Relaxed structures from a DFT study of these cases:
- an O vacancy with 2 N in place of 2 O beside it near the interface of amorphous SiO2 on amorphous InGaZnO4
- an O vacancy near the interface of amorphous SiO2 on amorphous InGaZnO4

They can include metastable forms and reference structures, such as a clean host or a free molecule. Learned potentials proposed many of the starting structures, and made any amorphous part.

A periodic cell (Ga20In20N2O147Si35Zn20, charge +5, net moment 1 μB), relaxed in r2SCAN:
244
Lattice="11 0 0 0 11 0 0 0 26.3236" pbc="T T T"
O 6.901 4.514 0.029
Si 9.437 10.094 -0.001
Zn 8.831 2.006 0.242
O 7.775 10.092 0.16
Zn 0.587 5.751 0.301
O 4.609 10.277 0.308
O 10.029 0.547 0.448
O 6.807 1.874 0.558
O 1.987 2.395 0.6
O 1.689 7.394 0.575
Ga 6.275 0.093 0.686
O 1.892 10.291 0.679
O 4.71 3.627 0.751
O 9.711 5.936 0.949
O 10.155 9.019 0.982
O 6.862 7.459 1.09
In 5.627 5.779 1.199
In 0.873 0.901 1.552
O 9.115 3.196 1.748
Zn 2.898 3.782 1.746
In 8.864 7.575 1.763
Ga 0.929 8.739 1.777
O 1.051 4.733 2.006
Zn 4.356 9.668 2.448
O 4.057 5.529 2.544
O 5.985 10.914 2.472
Ga 10.608 3.712 2.619
Zn 7.72 2.559 2.791
O 2.55 8.685 2.822
O 0.452 10.401 3.022
O 10.827 7.605 3.063
O 0.475 2.181 3.225
O 3.354 0.172 3.311
O 6.617 5.55 3.408
O 8.132 8.718 3.355
O 3.429 3.082 3.505
Zn 0.695 5.962 3.524
Zn 3.525 7.137 3.477
O 6.118 2.918 3.633
Zn 7.455 10.452 3.67
Ga 4.992 4.402 3.752
O 8.423 1.142 3.968
In 4.944 1.27 3.95
O 4.985 8.386 4.027
Ga 2.025 10.158 4.016
Zn 6.676 7.472 4.071
O 10.085 4.627 4.202
In 10.44 0.793 4.537
O 2.231 6.244 4.691
Ga 2.349 2.386 4.84
In 9.698 8.278 4.766
In 8.1 5.047 4.899
O 6.231 0.012 5.206
O 1.485 0.799 5.294
O 8.091 7.021 5.41
O 4.672 4.867 5.542
O 1.688 9.219 5.542
O 9.74 10.136 5.631
Zn 5.183 9.382 5.71
O 4.027 2.048 5.806
O 1.549 3.733 5.856
Zn 10.617 3.812 6.01
Ga 1.681 7.496 5.981
In 7.679 1.394 6.058
O 10.9 7.137 6.12
O 7.253 3.596 6.161
Ga 2.887 5.006 6.152
O 9.778 2.024 6.255
Ga 5.338 3.607 6.814
O 3.826 10.242 6.889
O 9.337 4.971 7.11
In 1.666 10.695 7.096
O 2.738 6.583 7.183
O 5.817 8.207 7.174
Ga 4.359 0.953 7.324
O 5.97 1.864 7.435
Ga 9.914 6.685 7.593
Zn 9.64 10.068 7.557
O 3.587 4.075 7.745
O 7.696 10.643 7.82
Zn 5.095 6.54 7.924
Ga 7.922 4.12 8.055
O 9.033 8.228 8.063
Ga 7.258 8.793 8.101
Zn 10.149 1.853 8.245
O 6.119 4.815 8.199
O 0.036 0.132 8.34
O 2.773 1.316 8.346
O 1.811 8.998 8.466
Ga 2.324 3.085 8.642
O 8.283 2.382 8.704
O 0.477 3.29 8.771
O 0.159 6.23 8.945
In 3.966 9.36 8.908
Ga 6.823 0.938 9.002
O 5.084 0.098 9.12
In 2.079 7 9.191
N 4.157 7.322 9.494
Ga 10.614 4.624 9.723
O 8.746 4.877 9.745
O 6.923 8.422 9.912
Zn 5.153 4.276 9.969
Zn 0.998 9.97 9.961
O 5.807 2.453 10.111
O 3.186 3.319 10.352
In 3.915 1.253 10.54
O 7.586 0.391 10.643
O 2.866 10.355 10.659
Ga 5.466 7.528 10.824
O 10.348 10.17 10.888
O 6.095 5.782 11.031
In 8.363 9.468 11.018
O 1.384 7.8 11.137
In 7.64 2.457 11.171
Ga 7.927 5.702 11.235
O 9.671 2.339 11.412
O 0.364 4.744 11.425
Ga 10.569 0.803 11.697
Zn 1.873 3.491 11.784
O 8.928 7.163 11.784
O 1.256 1.547 11.868
O 5.145 8.793 12.123
N 2.413 7.721 12.156
O 8.09 4.273 12.43
In 10.99 6.715 12.361
O 3.959 0.852 12.726
O 6.171 2.453 12.749
Zn 10.083 3.759 12.72
In 3.241 9.707 12.678
O 2.108 6.829 13.01
O 7.852 9.544 13.046
O 10.124 0.129 13.456
Si 5.245 1.407 13.565
O 2.613 3.267 13.612
O 10.584 8.401 13.647
Zn 8.673 7.878 13.73
Ga 6.025 9.227 13.693
O 10.209 5.457 13.821
Zn 8.129 0.272 13.898
O 1.503 10.336 13.917
O 6.147 0.151 13.994
In 1.502 1.458 13.953
In 6.993 3.743 14.19
Si 10.938 9.874 14.176
O 10.856 2.72 14.278
O 6.796 7.69 14.442
O 8.264 2.081 14.545
O 4.279 9.327 14.579
O 4.837 2.46 14.798
Si 3.416 3.286 15.011
Si 9.629 2.537 15.321
O 6.422 5.211 15.362
Si 9.88 5.463 15.396
O 3.5 4.765 15.627
O 8.729 6.613 15.614
Si 7.058 6.643 15.665
O 10.436 9.955 15.717
O 9.176 4.035 15.791
O 2.536 2.158 15.917
O 0.225 5.652 16.22
Si 4.213 9.729 16.166
O 10.039 1.462 16.427
O 2.918 10.669 16.443
O 5.573 10.529 16.496
O 8.1 10.737 16.691
Si 9.709 10.906 16.81
O 6.575 7.258 17.053
O 4.204 8.46 17.137
Si 2.716 1.078 17.218
Si 3.665 4.891 17.267
Si 6.709 0.108 17.469
O 4.655 3.64 17.466
O 6.51 1.717 17.618
O 2.151 4.755 17.823
Si 0.678 5.436 17.758
Si 5.224 7.479 17.927
O 1.368 1.168 18.045
O 4.389 6.11 17.991
O 3.973 1.332 18.182
Si 5.2 2.394 18.304
O 10.275 10.614 18.271
O 0.69 6.926 18.365
O 10.604 4.47 18.479
O 6.624 10.474 18.942
Si 0.181 0.719 19.059
O 10.205 1.97 19.335
O 5.756 8.034 19.349
O 2.689 8.075 19.69
O 5.519 2.887 19.794
Si 10.39 3.511 19.771
Si 1.23 7.378 19.809
Si 5.911 9.518 20.032
O 0.802 0.067 20.373
O 4.387 9.921 20.418
O 3.224 4.063 20.454
O 0.241 8.456 20.493
O 9.072 3.997 20.589
O 0.729 3.537 20.666
O 1.385 6.051 20.709
Si 4.758 3.816 20.878
O 5.42 5.293 21.019
Si 3.402 8.766 20.981
Si 1.848 4.574 21.136
Si 0.757 9.761 21.321
O 6.711 9.599 21.42
O 4.147 7.596 21.824
O 2.249 9.453 21.881
Si 8.785 3.924 22.176
Si 5.125 6.372 22.193
O 4.831 3.036 22.287
O 7.459 3.076 22.537
O 10.778 10.048 22.544
O 6.542 7.007 22.598
O 2.03 4.624 22.739
O 6.035 0.814 22.817
O 10.152 3.337 22.82
O 8.996 8.086 22.803
O 8.637 5.41 22.854
Si 6.717 10.351 22.87
Si 6.086 2.394 23.075
Si 8.022 6.866 23.191
O 8.289 10.636 23.156
Si 9.473 9.561 23.308
O 4.47 5.541 23.451
Si 3.032 4.952 23.948
O 6.034 9.497 24.055
Si 10.595 3.367 24.366
O 0.765 2.272 24.616
O 5.849 2.715 24.653
O 3.077 3.563 24.814
O 7.839 6.873 24.824
O 2.444 6.167 24.875
O 9.844 9.552 24.879
O 10.909 4.834 25.018
O 2.96 0.786 25.088
O 9.134 3.087 25.089
O 2.953 8.939 25.095
Si 2.24 2.256 25.305
In 8.767 5.14 25.65
In 6.302 8.236 25.573
Si 2.909 7.446 25.774
Si 3.099 10.363 25.888
Si 5.97 3.17 26.185
O 4.464 7.176 26.255

A periodic cell (Ga20In20N2O147Si35Zn20, charge +6), relaxed in r2SCAN:
244
Lattice="11 0 0 0 11 0 0 0 26.3236" pbc="T T T"
O 6.902 4.534 0.029
O 7.78 10.112 0.159
Zn 8.849 2.034 0.259
Zn 0.587 5.771 0.314
O 4.625 10.293 0.304
O 10.038 0.565 0.454
O 6.82 1.899 0.579
O 1.996 2.418 0.614
O 1.697 7.407 0.56
Ga 6.287 0.115 0.693
O 1.905 10.308 0.685
O 4.72 3.647 0.771
O 9.713 5.957 0.956
O 10.167 9.034 0.97
O 6.873 7.474 1.086
In 5.625 5.802 1.199
In 0.884 0.921 1.56
O 9.133 3.218 1.77
Zn 2.906 3.807 1.755
In 8.875 7.599 1.768
Ga 0.942 8.756 1.765
O 1.065 4.766 2.027
Zn 4.364 9.683 2.443
O 5.993 10.934 2.478
Ga 10.624 3.742 2.639
O 4.064 5.558 2.563
Zn 7.722 2.583 2.792
O 2.559 8.695 2.817
O 0.46 10.42 3.026
O 10.838 7.625 3.07
O 0.5 2.21 3.24
O 3.364 0.181 3.32
O 6.627 5.576 3.413
O 8.149 8.735 3.368
O 3.446 3.104 3.512
Zn 0.733 6 3.545
Zn 3.527 7.157 3.51
O 6.137 2.944 3.674
Zn 7.469 10.472 3.668
Ga 5.001 4.428 3.764
In 4.949 1.292 3.947
O 8.438 1.161 3.967
O 4.997 8.405 4.03
Ga 2.035 10.157 4.014
Zn 6.69 7.496 4.07
O 10.101 4.661 4.223
In 10.453 0.812 4.536
Ga 2.352 2.408 4.834
O 2.241 6.285 4.751
In 9.719 8.291 4.78
In 8.111 5.079 4.885
O 6.249 0.036 5.208
O 1.495 0.816 5.292
O 8.097 7.046 5.436
O 1.712 9.222 5.55
O 4.684 4.905 5.559
O 9.763 10.153 5.642
Zn 5.199 9.413 5.693
O 4.036 2.071 5.807
O 1.565 3.744 5.877
In 7.69 1.432 6.042
Zn 10.63 3.849 6.021
Ga 1.7 7.519 6.082
O 7.29 3.638 6.175
Ga 2.89 5.026 6.178
O 10.909 7.187 6.182
O 9.79 2.053 6.255
Ga 5.361 3.625 6.806
O 3.838 10.273 6.869
In 1.681 10.711 7.073
O 9.4 5.003 7.19
O 5.761 8.242 7.214
Ga 4.371 0.979 7.318
O 2.715 6.559 7.283
O 5.989 1.88 7.43
Zn 9.628 10.098 7.558
O 3.629 4.074 7.747
Ga 9.94 6.734 7.657
O 7.691 10.643 7.844
Zn 5.009 6.512 7.874
Ga 7.942 4.146 8.053
O 9.025 8.261 8.124
Ga 7.243 8.796 8.101
Zn 10.169 1.894 8.23
O 6.136 4.834 8.202
O 0.051 0.161 8.331
O 2.786 1.319 8.358
O 1.831 8.991 8.459
Ga 2.353 3.098 8.63
O 8.301 2.404 8.703
O 0.51 3.33 8.761
In 4.025 9.33 8.829
Ga 6.827 0.956 9.011
O 5.095 0.094 9.13
O 0.148 6.341 9.085
In 2.081 7.075 9.398
N 4.171 7.307 9.49
Ga 10.641 4.649 9.713
O 8.771 4.854 9.785
Zn 5.167 4.248 9.929
O 6.907 8.439 9.928
Zn 1.013 10.075 9.869
O 5.845 2.437 10.108
O 3.235 3.319 10.334
In 3.895 1.219 10.537
O 7.655 0.424 10.645
O 2.866 10.317 10.631
Ga 5.498 7.462 10.78
In 8.395 9.489 10.949
O 10.397 10.148 10.876
O 6.147 5.744 11.047
In 7.698 2.513 11.126
Ga 7.974 5.691 11.261
O 9.731 2.398 11.352
O 0.449 4.804 11.399
O 1.745 7.751 11.516
Ga 10.569 0.83 11.632
O 1.279 1.55 11.736
Zn 1.913 3.516 11.731
O 8.987 7.17 11.768
O 4.958 8.603 12.132
In 0.073 6.83 12.229
O 8.188 4.296 12.491
In 2.971 9.268 12.461
O 3.861 0.964 12.732
O 6.226 2.424 12.723
Zn 10.196 3.788 12.694
O 7.745 9.499 12.953
O 10.024 0.083 13.338
Si 5.208 1.436 13.509
O 2.622 3.347 13.582
Ga 5.898 9.196 13.62
Zn 8.615 7.88 13.654
O 10.583 8.357 13.726
Zn 8.02 0.263 13.753
In 1.743 1.384 13.76
O 10.48 5.514 13.778
O 1.46 10.257 13.774
O 6.049 0.12 13.907
Si 10.876 9.911 14.082
O 10.95 2.58 14.164
In 7.033 3.691 14.185
O 6.734 7.683 14.399
O 8.309 2.024 14.481
O 4.161 9.267 14.518
O 4.857 2.513 14.752
Si 3.421 3.311 14.983
Si 9.711 2.473 15.197
O 6.412 5.172 15.32
Si 9.924 5.466 15.28
O 8.717 6.567 15.451
O 9.283 4.009 15.616
O 3.461 4.782 15.64
Si 7.032 6.614 15.589
N 1.331 7.636 15.656
O 10.461 10.014 15.652
O 2.57 2.128 15.851
Si 4.21 9.711 16.093
O 0.18 5.721 16.27
O 10.041 1.491 16.411
O 5.575 10.501 16.41
O 2.894 10.629 16.402
O 1.303 8.273 16.526
O 8.101 10.735 16.659
Si 9.704 10.938 16.765
O 6.579 7.213 17
O 4.196 8.431 17.066
Si 2.712 1.06 17.163
Si 3.644 4.872 17.281
Si 6.694 0.097 17.41
O 4.619 3.619 17.468
O 6.486 1.706 17.555
O 2.117 4.752 17.823
Si 0.624 5.371 17.815
Si 5.234 7.462 17.878
O 1.37 1.159 18.002
O 4.362 6.112 17.97
O 3.973 1.286 18.127
O 10.307 10.575 18.198
Si 5.186 2.361 18.282
O 0.619 6.877 18.411
O 10.561 4.384 18.475
O 6.582 10.471 18.881
Si 0.199 0.669 19.022
O 10.201 1.892 19.335
O 5.761 8.032 19.29
O 2.635 8.031 19.67
O 5.5 2.835 19.776
Si 10.37 3.426 19.792
Si 1.189 7.33 19.865
Si 5.887 9.516 19.987
O 4.349 9.887 20.347
O 0.831 10.99 20.314
O 3.219 4.024 20.443
O 0.205 8.407 20.539
O 9.062 3.928 20.598
O 0.73 3.472 20.652
O 1.349 5.977 20.704
Si 4.759 3.779 20.868
Si 3.389 8.732 20.946
O 5.421 5.258 20.982
Si 1.844 4.508 21.146
Si 0.753 9.732 21.326
O 6.677 9.621 21.375
O 4.153 7.561 21.759
O 2.246 9.407 21.868
Si 8.784 3.912 22.194
Si 5.138 6.347 22.154
O 4.835 3.02 22.284
O 6.554 6.995 22.535
O 10.779 10.066 22.534
O 7.459 3.071 22.569
O 2.036 4.591 22.741
O 6.023 0.807 22.83
O 10.163 3.348 22.832
O 8.648 5.417 22.818
O 8.999 8.093 22.795
Si 6.709 10.346 22.843
Si 6.082 2.386 23.095
O 8.284 10.638 23.104
Si 8.021 6.867 23.165
Si 9.467 9.572 23.295
O 4.478 5.532 23.417
Si 3.043 4.96 23.942
O 6.048 9.461 24.013
Si 10.605 3.39 24.382
O 0.776 2.297 24.63
O 5.838 2.712 24.671
O 3.09 3.588 24.831
O 2.459 6.198 24.835
O 7.821 6.868 24.795
O 9.831 9.584 24.866
O 10.917 4.861 25.024
O 2.97 0.81 25.099
O 9.142 3.112 25.102
O 2.963 8.962 25.091
Si 2.251 2.278 25.319
In 6.309 8.25 25.57
In 8.768 5.165 25.657
Si 2.917 7.463 25.758
Si 3.11 10.383 25.891
Si 5.975 3.187 26.198
O 4.47 7.187 26.245
Si 9.443 10.116 26.32

A periodic cell (Ga20In20N2O147Si35Zn20, charge +4, net moment 2 μB), relaxed in r2SCAN:
244
Lattice="11 0 0 0 11 0 0 0 26.3236" pbc="T T T"
Si 9.436 10.129 0.003
O 6.892 4.539 0.063
O 7.773 10.122 0.157
Zn 8.814 2.049 0.305
Zn 0.58 5.788 0.325
O 4.633 10.309 0.311
O 10.021 0.584 0.459
O 6.797 1.9 0.581
O 1.99 2.427 0.623
O 1.686 7.43 0.583
Ga 6.286 0.121 0.737
O 1.907 10.33 0.699
O 4.692 3.665 0.774
O 9.705 5.992 0.948
O 10.161 9.056 0.982
O 6.87 7.49 1.098
In 5.632 5.814 1.241
In 0.868 0.93 1.564
O 9.106 3.251 1.792
Zn 2.893 3.807 1.789
In 8.869 7.621 1.788
Ga 0.94 8.774 1.804
O 1.052 4.775 2.024
Zn 4.387 9.684 2.506
O 6.011 10.909 2.516
Ga 10.617 3.748 2.648
O 4.053 5.57 2.576
O 2.57 8.716 2.834
Zn 7.75 2.597 2.883
O 0.475 10.42 3.038
O 10.833 7.645 3.075
O 0.47 2.201 3.221
O 3.398 0.193 3.354
O 6.618 5.585 3.435
O 8.135 8.746 3.379
O 3.415 3.118 3.549
Zn 3.527 7.171 3.536
O 6.08 2.94 3.571
Zn 0.708 6.006 3.556
Zn 7.486 10.487 3.744
Ga 4.985 4.424 3.771
O 8.432 1.174 4.02
In 4.984 1.28 4.033
Ga 2.051 10.19 4.045
Zn 6.678 7.503 4.116
O 4.989 8.417 4.083
O 10.099 4.703 4.205
In 10.458 0.807 4.551
O 2.229 6.284 4.737
In 9.706 8.306 4.791
Ga 2.368 2.388 4.886
In 8.102 5.078 4.944
O 6.28 0.043 5.274
O 1.513 0.788 5.306
O 8.1 7.057 5.435
O 4.679 4.887 5.559
O 1.753 9.225 5.566
O 9.694 10.164 5.654
Zn 5.2 9.436 5.766
O 4.018 2.042 5.859
O 1.568 3.752 5.875
Zn 10.642 3.885 5.998
O 7.23 3.581 6.114
Ga 1.696 7.519 6.072
In 7.753 1.423 6.205
O 9.889 2.092 6.167
Ga 2.898 5.018 6.168
O 10.903 7.186 6.159
Ga 5.364 3.615 6.823
O 3.875 10.268 7.002
O 9.306 4.996 7.099
In 1.679 10.673 7.14
O 2.741 6.558 7.239
O 5.823 8.192 7.167
Ga 4.335 0.995 7.443
O 5.936 1.877 7.492
Ga 9.91 6.694 7.62
Zn 9.595 10.084 7.6
O 3.625 4.08 7.756
Zn 5.072 6.528 7.89
O 7.636 10.631 7.931
Zn 10.279 1.884 8.145
Ga 7.935 4.082 8.083
O 9.016 8.226 8.12
Ga 7.236 8.783 8.123
O 6.16 4.849 8.162
O 0.023 0.131 8.277
O 2.709 1.315 8.412
O 8.37 2.278 8.377
O 1.853 8.953 8.45
Ga 2.377 3.117 8.669
O 0.543 3.316 8.778
O 0.166 6.215 8.938
In 4.01 9.362 9.002
Ga 6.802 1.025 9.116
O 4.99 0.227 9.335
In 2.097 6.974 9.288
N 4.193 7.286 9.495
Ga 10.665 4.614 9.753
O 8.792 4.766 9.773
O 6.875 8.463 9.941
O 6.239 2.661 10.012
Zn 5.234 4.255 9.968
Zn 0.985 9.605 10.075
O 3.31 3.291 10.364
O 7.685 0.451 10.714
In 3.478 1.1 10.676
Ga 5.512 7.433 10.809
O 2.828 10.122 10.787
O 10.345 10.195 10.775
O 6.188 5.729 11.045
In 8.396 9.472 10.96
O 1.465 7.867 11.136
O 9.829 2.437 11.296
In 7.769 2.491 11.324
Ga 8.019 5.658 11.258
O 0.517 4.823 11.409
Ga 10.636 0.836 11.552
O 1.38 1.553 11.673
O 9.005 7.137 11.738
Zn 2.006 3.612 11.78
O 4.953 8.522 12.176
In 0.192 6.844 12.382
O 8.22 4.288 12.526
In 2.901 8.969 12.619
O 6.143 2.526 12.739
Zn 10.25 3.808 12.701
O 3.82 1.012 12.81
O 7.707 9.479 12.928
O 10.051 0.128 13.264
Si 5.194 1.474 13.533
O 2.616 3.358 13.612
Zn 8.59 7.845 13.618
O 10.464 8.443 13.605
Ga 5.887 9.215 13.632
Zn 8.045 0.232 13.678
N 2.168 7.147 13.722
In 1.753 1.365 13.768
O 10.399 5.5 13.777
O 1.43 10.279 13.778
O 6.071 0.163 13.851
Si 10.848 9.927 14.069
O 10.96 2.579 14.157
In 7.045 3.72 14.238
O 8.307 2 14.395
O 6.754 7.725 14.454
O 4.209 9.322 14.552
O 4.848 2.51 14.813
O 2.099 7.219 14.929
Si 3.415 3.321 15.014
Si 9.688 2.462 15.153
O 6.387 5.213 15.334
Si 9.901 5.447 15.303
O 9.184 3.985 15.545
O 8.712 6.557 15.504
Si 7.041 6.639 15.629
O 10.357 10.052 15.607
O 3.487 4.78 15.665
O 2.543 2.162 15.875
Si 4.192 9.757 16.119
O 0.16 5.568 16.254
O 9.993 1.517 16.401
O 5.53 10.627 16.401
O 2.875 10.669 16.42
O 8.059 10.767 16.698
Si 9.664 10.956 16.753
O 6.598 7.218 17.054
O 4.27 8.533 17.146
Si 2.691 1.09 17.176
Si 3.636 4.922 17.298
Si 6.654 0.146 17.424
O 4.641 3.695 17.544
O 6.481 1.756 17.612
Si 0.628 5.396 17.782
O 2.124 4.765 17.857
Si 5.246 7.497 17.911
O 1.35 1.203 18.019
O 4.344 6.171 17.982
O 3.946 1.344 18.148
O 10.277 10.617 18.189
Si 5.167 2.404 18.316
O 0.608 6.895 18.373
O 10.58 4.417 18.518
O 6.522 10.492 18.887
Si 0.175 0.695 19.016
O 5.77 8.032 19.349
O 10.191 1.922 19.367
O 2.628 8.05 19.674
O 5.476 2.826 19.832
Si 10.371 3.461 19.808
Si 1.172 7.347 19.806
Si 5.867 9.531 20.006
O 0.804 0.004 20.309
O 4.334 9.895 20.395
O 3.195 4.037 20.477
O 0.186 8.417 20.508
O 9.049 3.948 20.619
O 0.705 3.501 20.714
O 1.344 6.019 20.702
Si 4.729 3.786 20.898
O 5.399 5.263 21.01
Si 3.358 8.735 20.957
Si 1.821 4.555 21.157
Si 0.725 9.734 21.301
O 6.676 9.66 21.387
O 4.119 7.569 21.788
O 2.21 9.414 21.873
Si 8.766 3.922 22.208
Si 5.115 6.363 22.169
O 4.806 3.037 22.322
O 6.537 7.009 22.537
O 10.746 10.067 22.514
O 7.437 3.086 22.583
O 2.019 4.648 22.756
O 8.628 5.425 22.847
O 8.976 8.101 22.82
O 6.007 0.825 22.869
O 10.131 3.347 22.863
Si 6.692 10.362 22.861
Si 6.061 2.406 23.119
O 8.265 10.649 23.141
Si 7.995 6.876 23.182
Si 9.453 9.583 23.305
O 4.47 5.555 23.448
Si 3.029 4.984 23.959
O 6.028 9.459 24.016
Si 10.587 3.396 24.406
O 0.763 2.305 24.646
O 5.826 2.746 24.69
O 3.07 3.601 24.831
O 7.787 6.875 24.81
O 2.451 6.213 24.872
O 9.839 9.601 24.873
O 10.903 4.87 25.037
O 2.967 0.825 25.109
O 9.132 3.119 25.141
O 2.963 8.977 25.115
Si 2.242 2.292 25.331
In 6.288 8.273 25.595
In 8.748 5.176 25.673
Si 2.911 7.481 25.79
Si 3.115 10.401 25.912
Si 5.956 3.198 26.224
O 4.462 7.204 26.277

A periodic cell (Ga20In20N2O147Si35Zn20, charge +6), relaxed in HSE06:
244
Lattice="11 0 0 0 11 0 0 0 26.3236" pbc="T T T"
O 6.881 4.521 0.009
Zn 8.825 2.02 0.192
O 7.76 10.105 0.176
Zn 0.566 5.77 0.264
O 4.576 10.317 0.307
O 10.014 0.553 0.405
O 6.793 1.883 0.547
O 1.968 2.383 0.576
O 1.684 7.406 0.554
Ga 6.253 0.1 0.663
O 4.706 3.631 0.737
O 1.876 10.299 0.666
O 9.691 5.964 0.928
O 6.854 7.441 1.041
O 10.14 9.043 0.985
In 5.599 5.78 1.153
In 0.836 0.9 1.51
O 9.094 3.196 1.72
Zn 2.888 3.748 1.73
In 8.843 7.599 1.724
Ga 0.928 8.752 1.751
O 1.026 4.717 1.968
Zn 4.352 9.691 2.433
O 4.079 5.534 2.537
O 5.983 10.941 2.457
Ga 10.585 3.701 2.59
Zn 7.689 2.514 2.728
O 2.551 8.69 2.8
O 0.462 10.411 3.003
O 10.832 7.617 3.054
O 0.437 2.164 3.182
O 3.374 0.168 3.347
O 8.122 8.706 3.34
O 6.614 5.545 3.403
Zn 0.71 5.966 3.446
O 3.432 3.082 3.502
Zn 3.543 7.149 3.46
Zn 7.446 10.45 3.647
O 6.137 2.918 3.671
Ga 5 4.4 3.739
O 8.429 1.137 3.949
In 4.949 1.279 3.943
O 4.993 8.398 4.035
Ga 2.025 10.152 3.985
Zn 6.674 7.462 4.059
O 10.069 4.611 4.182
In 10.442 0.791 4.51
O 2.228 6.229 4.654
In 9.688 8.26 4.737
Ga 2.37 2.384 4.849
In 8.098 5.047 4.837
O 6.243 0.046 5.204
O 1.473 0.814 5.286
O 8.116 6.997 5.387
O 4.676 4.858 5.537
O 1.781 9.224 5.538
O 9.8 10.114 5.592
Zn 5.199 9.406 5.711
O 4.03 2.046 5.801
O 1.566 3.73 5.864
Ga 1.68 7.489 5.907
In 7.669 1.466 5.986
Zn 10.62 3.83 5.975
Ga 2.897 5.004 6.14
O 10.908 7.196 6.143
O 9.764 2.033 6.237
O 7.294 3.648 6.176
Ga 5.37 3.654 6.829
O 3.855 10.263 6.929
O 2.728 6.596 7.137
In 1.696 10.699 7.054
O 9.421 4.99 7.178
O 5.895 8.234 7.153
Ga 4.373 0.988 7.314
O 5.987 1.899 7.426
Zn 9.644 10.085 7.501
Ga 9.952 6.722 7.622
O 3.605 4.094 7.759
O 7.722 10.663 7.832
Zn 5.161 6.6 7.894
Ga 7.968 4.16 8.055
O 9.053 8.251 8.096
Ga 7.287 8.829 8.132
Zn 10.165 1.899 8.213
O 6.156 4.861 8.196
O 0.058 0.161 8.296
O 2.791 1.327 8.351
O 1.824 9.052 8.535
Ga 2.34 3.096 8.645
O 8.302 2.429 8.732
O 0.499 3.321 8.805
In 3.969 9.427 8.935
Ga 6.866 0.975 8.971
O 0.208 6.313 9.02
O 5.108 0.141 9.143
In 2.133 7.044 9.11
N 4.181 7.388 9.447
Ga 10.65 4.675 9.736
O 8.784 4.921 9.766
Zn 0.974 10.185 9.882
Zn 5.207 4.33 9.958
O 6.929 8.473 9.954
O 5.831 2.513 10.119
O 3.162 3.302 10.372
In 3.989 1.313 10.52
O 7.593 0.428 10.625
O 2.842 10.392 10.702
Ga 5.455 7.561 10.813
O 10.372 10.17 10.937
O 6.117 5.838 11.03
In 8.363 9.537 11.029
In 7.654 2.473 11.17
Ga 7.948 5.723 11.244
O 9.655 2.31 11.488
O 0.368 4.751 11.462
O 1.8 7.368 11.455
Ga 10.541 0.784 11.801
Zn 1.855 3.412 11.81
O 8.969 7.159 11.82
O 1.222 1.507 11.989
O 5.007 8.775 12.145
N 2.728 6.795 12.215
O 8.085 4.291 12.431
In 10.973 6.7 12.425
O 4.014 0.908 12.67
Zn 10.069 3.758 12.744
In 3.242 9.891 12.697
O 6.216 2.451 12.767
O 7.811 9.54 13.04
O 2.277 6.314 13.205
O 10.089 0.085 13.534
Si 5.269 1.427 13.567
O 2.582 3.231 13.664
Zn 8.648 7.891 13.737
O 10.619 8.382 13.676
Ga 5.975 9.216 13.683
O 10.224 5.437 13.857
O 1.499 10.336 13.931
O 6.114 0.136 13.999
Zn 8.093 0.24 14.027
In 1.426 1.483 14.072
In 7.005 3.755 14.19
Si 10.945 9.853 14.229
O 10.8 2.725 14.329
O 6.748 7.703 14.442
O 8.226 2.087 14.615
O 4.22 9.351 14.566
O 4.833 2.454 14.794
Si 3.413 3.258 15.046
O 6.403 5.22 15.328
Si 9.586 2.546 15.384
Si 9.862 5.472 15.424
O 3.482 4.746 15.637
O 8.701 6.626 15.559
Si 7.031 6.646 15.65
O 9.156 4.054 15.838
O 10.461 9.932 15.77
O 2.54 2.112 15.948
O 0.195 5.706 16.244
Si 4.194 9.7 16.175
O 10.03 1.445 16.448
O 5.564 10.484 16.497
O 2.906 10.63 16.483
O 8.089 10.736 16.653
Si 9.699 10.892 16.839
O 6.586 7.238 17.054
O 4.205 8.395 17.088
Si 2.707 1.033 17.263
Si 3.645 4.877 17.277
Si 6.697 0.086 17.463
O 4.585 3.584 17.456
O 6.475 1.689 17.612
O 2.13 4.799 17.823
Si 0.655 5.472 17.779
Si 5.23 7.449 17.92
O 4.42 6.068 17.989
O 1.349 1.115 18.064
O 3.962 1.289 18.22
Si 5.175 2.37 18.314
O 10.228 10.611 18.309
O 0.654 6.956 18.39
O 10.589 4.485 18.472
O 6.652 10.446 18.927
Si 0.151 0.711 19.087
O 10.2 1.982 19.314
O 5.752 8.029 19.33
O 2.671 8.097 19.68
O 5.506 2.899 19.781
Si 10.373 3.52 19.759
Si 1.22 7.394 19.828
Si 5.917 9.508 20.02
O 0.752 0.078 20.413
O 4.394 9.922 20.381
O 3.207 4.048 20.457
O 0.242 8.463 20.533
O 9.044 3.984 20.557
O 0.708 3.555 20.651
O 1.399 6.057 20.7
Si 4.743 3.815 20.874
O 5.395 5.294 21.005
Si 3.403 8.783 20.961
Si 1.835 4.575 21.131
O 6.701 9.595 21.411
Si 0.762 9.768 21.354
O 4.142 7.609 21.796
O 2.27 9.487 21.869
Si 8.765 3.925 22.144
Si 5.103 6.377 22.172
O 4.829 3.029 22.274
O 7.448 3.078 22.523
O 6.517 7.006 22.589
O 10.811 10.02 22.603
O 2.003 4.626 22.732
O 6.044 0.813 22.808
O 10.133 3.349 22.79
O 8.621 5.419 22.783
O 8.976 8.086 22.774
Si 6.731 10.356 22.854
Si 6.083 2.392 23.061
Si 8.009 6.86 23.148
O 8.307 10.639 23.107
Si 9.465 9.547 23.299
O 4.437 5.55 23.424
Si 3.008 4.96 23.933
O 6.072 9.514 24.059
Si 10.575 3.398 24.332
O 0.739 2.304 24.599
O 5.843 2.71 24.64
O 3.054 3.575 24.804
O 7.832 6.85 24.78
O 2.43 6.179 24.858
O 9.779 9.513 24.88
O 10.876 4.863 24.985
O 2.923 0.793 25.062
O 9.118 3.122 25.059
O 2.945 8.954 25.084
Si 2.214 2.265 25.28
In 6.304 8.199 25.519
In 8.751 5.151 25.643
Si 2.898 7.46 25.75
Si 3.078 10.38 25.872
Si 5.959 3.175 26.165
O 4.455 7.182 26.219
Si 9.41 10.098 26.312
